{"formula": "La1 Sb2 Ti1 (100) surface", "sg": "P4/nmm", "case": "12.7 Å thick film", "xc": "DFT-PBEsol", "DOS near E_F (about ±0.2 eV) [states/eV per atom]": 1.013}
{"formula": "Ge1 O2", "case": "(001) film, approx. thickness 10 Å, Se instead of the outermost O", "xc": "DFT-r2SCAN", "DOS near E_F (about ±0.2 eV) [states/eV per atom]": 0.071}
{"formula": "La3Cu", "sg": "P4/mmm", "case": "(110) surface, 7.7 Å film", "xc": "DFT-r2SCAN", "remark": "doubtful", "DOS near E_F (about ±0.2 eV) [states/eV per atom]": 1.379}
{"formula": "Co1 Mn5 (10-10) surface", "sg": "P-62m", "case": "7.4 Å thick film", "xc": "DFT-PBEsol", "remark": "doubtful", "DOS near E_F (about ±0.2 eV) [states/eV per atom]": 1.011, "DOS spin polarization near E_F [%]": 10.99, "maximum local spin moment [μB]": 3.303}
{"formula": "Ga1 Mg3", "sg": "Pm-3m", "xc": "v2-sregTM", "DOS near E_F (about ±0.2 eV) [states/eV per atom]": 0.389, "average Fermi velocity [10⁵ m/s]": 10.07}
{"formula": "In2 Mg2 Sr1 Zn2", "sg": "R-3m", "xc": "DFT-HSE06", "DOS near E_F (about ±0.2 eV) [states/eV per atom]": 0.244}
{"formula": "Hf2 Te6 Ti1", "sg": "R-3", "xc": "r2SCAN+D3(BJ)", "DOS near E_F (about ±0.2 eV) [states/eV per atom]": 0.327}
{"formula": "CaFeIrP2", "sg": "I-4m2", "case": "(100) surface, 5.8 Å film", "xc": "DFT (LDA)", "DOS near E_F (about ±0.2 eV) [states/eV per atom]": 0.724}
{"formula": "Hf2 Ir1 Pd1 (010) surface", "sg": "Cmcm", "case": "9.6 Å thick film", "xc": "DFT (LDA)", "DOS near E_F (about ±0.2 eV) [states/eV per atom]": 0.965}
{"formula": "O1 Pb2 Ti6 (10-10) surface", "sg": "P-3m1", "case": "15.4 Å thick film", "xc": "DFT-r2SCAN", "DOS near E_F (about ±0.2 eV) [states/eV per atom]": 0.990}
{"formula": "As1 Ge1 Sb1 Sr2 (010) surface", "sg": "P-1", "case": "14.0 Å thick film", "xc": "r2SCAN+D3(BJ)-ATM", "DOS near E_F (about ±0.2 eV) [states/eV per atom]": 0.093}
{"formula": "Cr1 Hf2 N4 Ti1", "sg": "I-4m2", "xc": "DFT-r2SCAN", "DOS near E_F (about ±0.2 eV) [states/eV per atom]": 0.374, "DOS spin polarization near E_F [%]": 21.31, "maximum local spin moment [μB]": 2.795}